{"formula": "hexafluorobutadiene adsorbed on amorphous Al2O3 with 7.2 OH per nm²", "case": "molecular adsorption, coverage 0.90 nm⁻²", "xc": "r2SCAN+rVV10", "remark": "one small patch, and a learned potential made the glass; the surface is metastable, as it has a lower form", "deformation energy of the surface [eV]": 0.02, "deformation energy of the adsorbate [eV]": 0.05, "interaction energy of the deformed adsorbate and surface [eV]": -0.95, "nonlocal dispersion term of the adsorption energy [eV]": -0.44}
{"formula": "CCl4 adsorbed on α-cristobalite SiO2(101) with 4.9 single silanols per nm²", "case": "coverage 0.61 per nm², intact", "xc": "r2SCAN+rVV10", "deformation energy of the surface [eV]": 0.07, "deformation energy of the adsorbate [eV]": 0.00, "interaction energy of the deformed adsorbate and surface [eV]": -0.49, "nonlocal dispersion term of the adsorption energy [eV]": -0.26, "zero-point energy change on adsorption [eV]": 0.01, "highest harmonic wavenumber of the adsorbate [cm-1]": 759}
{"formula": "CO₂ on Si(111) whose top Si atoms each carry one CH₃", "case": "molecular adsorption, coverage 0.87 nm⁻²", "xc": "r2SCAN+rVV10", "remark": "at best metastable, as a reacted form is lower in r2SCAN+rVV10", "deformation energy of the surface [eV]": 0.00, "deformation energy of the adsorbate [eV]": 0.00, "interaction energy of the deformed adsorbate and surface [eV]": -0.16, "nonlocal dispersion term of the adsorption energy [eV]": -0.10, "zero-point energy change on adsorption [eV]": 0.01, "highest harmonic wavenumber of the adsorbate [cm-1]": 2406}
{"formula": "C₂H₂ on p(2×2)-O/Ru(0001), 0.25 ML O in hcp hollows", "case": "molecular adsorption, coverage 0.99 nm⁻²", "xc": "r2SCAN+rVV10", "deformation energy of the surface [eV]": 0.23, "deformation energy of the adsorbate [eV]": 2.79, "interaction energy of the deformed adsorbate and surface [eV]": -5.83, "nonlocal dispersion term of the adsorption energy [eV]": -0.30, "zero-point energy change on adsorption [eV]": 0.08, "highest harmonic wavenumber of the adsorbate [cm-1]": 3089}
{"formula": "EtI adsorbed on hydroxylated monoclinic HfO2(-111), with 2.3 terminal OH and 2.3 bridging OH per nm²", "case": "molecular adsorption, coverage 0.76 nm⁻²", "xc": "r2SCAN+rVV10", "deformation energy of the surface [eV]": 0.10, "deformation energy of the adsorbate [eV]": 0.00, "interaction energy of the deformed adsorbate and surface [eV]": -0.95, "nonlocal dispersion term of the adsorption energy [eV]": -0.35}
{"formula": "NiCp2 adsorbed on bare TiN(100)", "case": "molecular adsorption, coverage 0.86 nm⁻²", "xc": "r2SCAN+rVV10", "remark": "at best metastable, as a reacted form is lower in r2SCAN+rVV10", "deformation energy of the surface [eV]": 0.07, "deformation energy of the adsorbate [eV]": 0.01, "interaction energy of the deformed adsorbate and surface [eV]": -0.99, "nonlocal dispersion term of the adsorption energy [eV]": -0.50}
{"formula": "1,3-dimethylimidazol-2-ylidene adsorbed on hydroxylated monoclinic ZrO2(-111), with 4.5 bridging OH per nm²", "case": "molecular adsorption, coverage 0.75 nm⁻²", "xc": "r2SCAN+rVV10", "remark": "a bond of the surface opens", "deformation energy of the surface [eV]": 0.50, "deformation energy of the adsorbate [eV]": 0.14, "interaction energy of the deformed adsorbate and surface [eV]": -2.20, "nonlocal dispersion term of the adsorption energy [eV]": -0.40}
{"formula": "HF adsorbate on NH₂/NH-terminated β-Si₃N₄(101̄0) (4.5 NH₂ nm⁻², 4.5 NH nm⁻²)", "case": "molecular adsorption, coverage 0.76 nm⁻²", "xc": "r2SCAN+rVV10", "deformation energy of the surface [eV]": 0.24, "deformation energy of the adsorbate [eV]": 0.34, "interaction energy of the deformed adsorbate and surface [eV]": -1.45, "nonlocal dispersion term of the adsorption energy [eV]": -0.08, "zero-point energy change on adsorption [eV]": 0.05, "highest harmonic wavenumber of the adsorbate [cm-1]": 1894}